compound & space group & system & functional & IP [eV] & expt. \\
\hline
trigonal GaInPSb & P3m1 & (11-20) slab, d_slab = 4.2 Å & r2SCAN & 5.46 & - \\
wurtzite zinc(II) sulfide & - & (11-20) slab, d_slab = 5.8 Å & PBE+D3(BJ) & 6.28 & ZnS (phase not stated): ionisation energy = 7.5 eV \\